First-principles data

- the aqueous cleavage of the Y-O bond of YF2(H2O)-OY(OH)2(H2O) (a cluster model of Y2O3) by H2O2 (keeping its O-O bond), 3 further explicit waters, etchant at 1 mol/L, a path on which the metal first binds the new group: PBE0-D3(BJ)/SMD//B3LYP-D4 (remark: this method missed its lab check; includes the metal's uptake of water; the metal may hold too few waters; forms with a further bridge, which can be much lower, were left out) Gibbs energy of the reactant complex relative to the separated reactants (25 °C) -68.9 kJ/mol, Gibbs energy of the first transition state relative to the separated reactants (Y-O forms, 25 °C) -52.4 kJ/mol, Gibbs energy of the first intermediate relative to the separated reactants (with the bond whole and a new group other than water on the metal, 25 °C) -58.6 kJ/mol, Gibbs energy of the second intermediate relative to the separated reactants (with the bond whole and a new group other than water on the metal, 25 °C) -74.5 kJ/mol, Gibbs energy of the third intermediate relative to the separated reactants (with the bond whole and a new group other than water on the metal, 25 °C) -72.3 kJ/mol, Gibbs energy of the fourth transition state relative to the separated reactants (Y-O breaks, 25 °C) -37.5 kJ/mol
- Q³ α-cristobalite SiO2(101) surface (4.9 SiOH nm⁻²), band of the O-H stretch of weakly hydrogen-bonded OH bonded to Si (the lower in wavenumber of 2 such; one mode per cell) at the reacting site before the step O-H* + GaMe3 → O-GaMe2* + CH4, slab model with a cell area of 1.6 nm²: DFT (PBEsol) (remark: not checked against measurements; rough, from few k-points) infrared intensity (per cell, summed over both in-plane directions) 540 km/mol
- HfO2 (Pca21), N on O's site, on the O site with 3 Hf neighbours at a mean 2.10 Å, net spin 1 μB at charge +2 and 0 μB at charge +1, in a metastable form at charge +1: DFT (r2SCAN) mass-weighted displacement ΔQ between the charge states (+2/+1) 2.76 amu^½ Å, largest displacement of an atom between the charge states (+2/+1) 0.23 Å
- a-GeSe2, one Xe atom, transition state at a single cell's bottleneck: centre to nearest atom of the empty glass 2.5 Å, shortest guest–glass separation Xe···Se 3.16 Å: r²SCAN+rVV10 (remark: a learned potential made the glass; the top is approximate, as no saddle converged) harmonic wavenumber of the guest with the glass held still (highest mode) 110 cm-1, harmonic wavenumber of the guest with the glass held still (2nd highest mode) 70 cm-1
- dissociation of adsorbed Ir(MeCp)(cyclo[CH2CH2CHCHCH2CHCHCH]) into adsorbed Ir(MeCp) and adsorbed cyclo[CH2CH2CHCHCH2CHCHCH] on iridium(100): r²SCAN+rVV10//rev-vdW-DF2 (remark: the same calculation in rev-vdW-DF2 missed its lab check; an adsorbate's ring lies on the surface, and has nearly left its metal; close to its periodic image, so may depend on the cell's size; DFT didn't follow the whole path) activation barrier from the adsorbed reactant 1.18 eV
- the gas-phase protolysis WBr5 + CH3CH2OH → W(CH3CH2O)Br4 + HBr: ωB97X-D3(BJ) activation entropy at 298 K and 1 bar (from separated reactants, doublet path) -175.7 J/(mol K), zero-point contribution to the activation enthalpy (from separated reactants, doublet path) -11.1 kJ/mol
- interstitial-type H defect near the boundary of non-crystalline La2O3 on non-crystalline HfO2, host a-HfO2, depth from interface 1: 3.8 Å, bonded neighbors: 1 O at q = +1, 2 Hf and 2 La at q = -1: hybrid DFT (HSE06) (remark: one site in one model; a metastable level; its depth differs with its charge; this method missed its lab check) transition level above valence band of amorphous La2O3 (0/-1) 1.06 eV, transition level below conduction band of amorphous La2O3 (0/-1) 3.66 eV, transition level above valence band of amorphous HfO2 (0/-1) 1.74 eV, transition level below conduction band of amorphous HfO2 (0/-1) 3.81 eV
- clean c-TaN(100) with a distorted structure, surface Ta atom (bonded to 5 N, and to O of the adsorbate; 0.5 Å below the adsorbate-free surface's top heavy atom; one of 4 alike) beside intact adsorbed Ti(OiPr)4, adsorbed at a surface density of 0.65 × 10¹⁴ per cm²: r²SCAN on r²SCAN+rVV10 geometries (remark: the thin slab distorts; the surface is metastable, as it has a lower form) Bader charge of Ta (ground state) 1.92 e, Bader charge of Ta (with the core hole, counting its charge) 1.45 e, range of the initial-state Ta 4f7/2 shifts over the like atoms (highest less lowest) 0.33 eV
- 3C-silicon carbide, Ir_{Si}, 3C polytype, charge 0, spin 1/2, about Cs symmetry, nucleus: Ir with 4 C at 1.99 to 2.00 Å, part of the defect and with the most spin: hybrid DFT (HSE06) (remark: transition-metal guests' couplings missed their lab check; probably depends on the cell's size; much of the isotropic part may be the PAW potential's error; the PAW potential made test molecules' isotropic parts too large; the orbital term is left out, and may be large; the isotropic part lacks core polarization; in a test radical the isotropic part was over 25% off the all-electron value) principal ¹⁹³Ir hyperfine value (smallest in size) 6.33 MHz, principal ¹⁹³Ir hyperfine value (middle in size) -33.4 MHz, principal ¹⁹³Ir hyperfine value (largest in size) -33.7 MHz
- In vacancy near the interface of pseudomorphic In0.5Ga0.5As on InP(001), d = 8.1 Å from interface 1 into In0.5Ga0.5As, NN: 4 As: hybrid DFT (HSE06) (remark: one site in one model; a metastable level; the defect moves or rebonds away from this site; this method missed its lab check) transition level above valence band of In0.5Ga0.5As (+3/+2) 0.27 eV, transition level below conduction band of In0.5Ga0.5As (+3/+2) 0.25 eV, transition level above valence band of InP (+3/+2) 0.73 eV, transition level below conduction band of InP (+3/+2) 0.59 eV, transition level above valence band of In0.5Ga0.5As (0/-1) 0.29 eV, transition level below conduction band of In0.5Ga0.5As (0/-1) 0.23 eV
- GaN (gallium(III) nitride), B_{Ga}-In_{Ga} complex, charge 0, C1 symmetry, local vibrational mode: the highest of 7 found about its light atoms: HSE06 at r²SCAN's lattice (remark: the defect has a further local mode, which wasn't calculated; may lie within the host's longitudinal optical band) harmonic wavenumber 800 cm-1
- AlN (P63mc), Mg on Al's site at the perfect basal screw dislocation, Burgers vector 1/3⟨11-20⟩, line along ⟨11-20⟩, core structure: shuffle set, in the middle of a six-membered ring, one defect per 12.4 Å of line: HSE06 on r²SCAN geometries (remark: the same calculation in r2SCAN missed its lab check in Si) binding energy to the dislocation (positive if they attract, charge -1) 0.91 eV, binding energy to the dislocation (positive if they attract, charge 0) 1.46 eV
- a-InGaO (In:Ga = 1:2), O atom (bonded to 1 In and 3 Ga; 3.62 Å from the defect) at an O vacancy holding one H (charge -1; as H on metal; the missing O was bonded to 2 Ga; nearest metals Ga at 1.4 Å, Ga at 1.7 Å, Ga at 2.6 Å, In at 2.9 Å and In at 3.5 Å): LAK on r²SCAN geometries (remark: such values missed their lab check; a learned potential made the glass; metals trap two of the electrons, and in HSE06 such forms are almost never as stable as charge +1) quadrupole coupling C_Q of ¹⁷O 2.20 MHz
- a-InZnO (In:Zn = 1:2), Zn atom (bonded to 5 O; 3.99 Å from the defect) at an O vacancy (charge +2; the missing O was bonded to 3 Zn; nearest metals Zn at 2.1 Å, Zn at 2.2 Å, Zn at 2.8 Å, Zn at 2.8 Å and Zn at 3.2 Å): DFT (r2SCAN) (remark: such values missed their lab check; a learned potential made the glass) quadrupole coupling C_Q of ⁶⁷Zn 12.5 MHz, field-gradient asymmetry η 0.77
- Al2SbAs (#115), Ni_{i}, alloy with an ordered atomic arrangement: r²SCAN+rVV10 with HSE06 band edges (remark: a lower state may be missing) lowest stable charge 0.00 e
- Al3Hf (#139), free-standing [001] nanowire (d = 0.63 nm), Al3Ti-type (D022), 16 atoms per axial period, composition Al12Hf4: RPBE on rescaled r²SCAN geometries (remark: partly reconstructed from the ideal cut) density of states at the Fermi level 0.355 states/(eV atom)